DFT results

Crystal; Space group; Case; Method; Calculated band-gap energy [eV]; lab value
AlB2N2P; P3m1; -3% biaxial strain in the (0001) plane, other dimensions held; r2SCAN meta-GGA; 0.00; -
zinc-blende InP; F-43m; -0.75% uniaxial strain along [001]; GW (G0W0 from PBE); 1.27; unstrained InP (zinc blende, F-43m): band gap = 1.34 eV (300 K)